Computed values

DFT (r2SCAN) run on amorphous Ga-Zn oxide (Ga:Zn = 1:1), O atom (bonded to 2 Ga and 2 Zn at 1.89 to 2.14 Å), defect-free, quenched sample 7 (remark: such values missed their lab check; a learned potential made the glass) finished: oxygen-17 quadrupolar coupling C_Q = -3.35 MHz, electric field gradient asymmetry parameter = 0.86
HSE06 on r²SCAN geometries run on amorphous In-Ga-Zn oxide (In:Ga:Zn = 3:1:1), O atom (bonded to 3 In and 1 Ga; 2.90 Å from the defect) at an O vacancy holding one H (charge +1; as H on metal; the missing O was bonded to 3 In; nearest metals In at 2.0 Å, In at 2.1 Å, In at 2.3 Å, Zn at 2.8 Å and Ga at 3.3 Å) (remark: such values missed their lab check; a learned potential made the glass; includes a lasting rearrangement of the glass) finished: oxygen-17 quadrupolar coupling C_Q = 3.35 MHz
HSE06 on r²SCAN geometries run on amorphous gallium zinc oxide with an atomic Ga:Zn ratio of 2:1, O atom (bonded to 2 Ga and 1 Zn; 2.81 Å from the defect) at an O vacancy (charge +2; the missing O was bonded to 3 Ga; nearest metals Ga at 2.3 Å, Ga at 2.4 Å, Ga at 2.7 Å, Zn at 2.9 Å and Ga at 3.1 Å) (remark: such values missed their lab check; a learned potential made the glass; includes a lasting rearrangement of the glass; the sign means little, as η is near 1) finished: oxygen-17 quadrupolar coupling C_Q = 3.49 MHz
LAK on r²SCAN geometries run on InGaZnO4 (amorphous, quench rate = 3 K/ps), O atom (bonded to 1 In, 1 Ga and 1 Zn; 3.83 Å from the defect) at an O vacancy with one H 3.7 Å away (charge -1; as H on metal; the missing O was bonded to 1 In, 1 Ga and 2 Zn; the metals nearest to the vacant site are Ga at 1.2 Å, Ga at 1.7 Å, Ga at 2.8 Å, Zn at 3.0 Å and In at 3.3 Å) (remark: such values missed their lab check; a learned potential made the glass; it may ionize in a larger cell; metals trap two of the electrons, and in HSE06 such forms are almost never as stable as charge +1) finished: oxygen-17 quadrupolar coupling C_Q = 4.59 MHz